Simulation summary

triclinic Hg2AsI2 (P-1, No. 2) was studied in rev-vdW-DF2 (remark: doubtful: it includes the strain energy of another functional's geometry), where its heat of formation equals -0.3 eV atom⁻¹. Within rSCAN, rhombohedral Cs2K2ZnBiP (R3m, No. 160) (remark: doubtful: it includes the strain energy of another functional's geometry) is found to have a heat of formation of -0.4 eV atom⁻¹.